Simulation summary

## monoclinic Tl<sub>3</sub>Cs<sub>2</sub>Br<sub>5</sub> [C2/m, no. 12], Pb dopant on a Tl site (6-fold site), 1-in-9 replacement
AM05 results
substitutional energy: 1.7 eV

## orthorhombic ReMo<sub>3</sub>S<sub>6</sub>Te<sub>2</sub> [Pmm2, no. 25], neutral native Te interstitial, 24-atom simulation cell, with respect to the elemental phases
r²SCAN results
remark: doubtful: it includes the strain energy of another functional's geometry
defect formation energy: 3.6 eV

## tetragonal PtS [P4<sub>2</sub>/mmc, no. 131], Mo dopant on a Pt site, doped with 5% molybdenum
r²SCAN results
a: 3.497 Å
lattice parameter c: 6.095 Å

## monoclinic CuCoF<sub>6</sub> [C2/m, no. 12], Ag dopant on a Cu site, 1-in-4 replacement
r²SCAN results
theoretical max. energy gap near E<sub>F</sub>: 0.261 eV
theoretical electronic gap between occupied and empty levels: 0.261 eV

## Ga3NAsSb [Imm2], (010) surface, 7.8 Å film
MS-PBEl results
theoretical energy gap: 0.0 eV

## hexagonal Zn<sub>4</sub>Cd<sub>6</sub>Sr [P-6m2, no. 187]
HSE results
electronic density of states near the Fermi level (within about 0.4 eV): 0.260 states/eV per atom

## orthorhombic Zn<sub>3</sub>CdMgTe<sub>5</sub> [Imm2, no. 44], Br dopant on a Te site (site 4 of 5), doped with 10% bromine
GGA-PBEsol results
theoretical max. energy gap near E<sub>F</sub>: 1.010 eV
theoretical electronic gap between occupied and empty levels: 0.000 eV

## Rb2Tl3AgO2S [Pmm2]
MS0 results
remark: doubtful: the gap is so narrow that the bands may be inverted
conduction-band effective mass: 0.56 m_e